DFT results

evGW0@r2SCAN gives rhombohedral GaAl$_6$P$_4$As$_3$ in R3m, no. 160 a theoretical band-gap energy of 2.3 eV. HSE12s predicts that monoclinic Ba$_3$Sr$_3$Pb$_2$SbGe$_3$ in C2, no. 5 (+2% biaxial strain in the (010) plane, other dimensions held) has a theoretical band-gap energy of 0.0 eV.